DFT results

orthorhombic PtMgSr (Pnma, No. 62) / DFT (r2SCAN) / η of the EFG at Mg 0.29
triclinic Cr$_3$MnP$_6$Te$_2$O$_{24}$ (P1, No. 1) / r2SCAN+U / magnetic moment per atom 0.19 μB per atom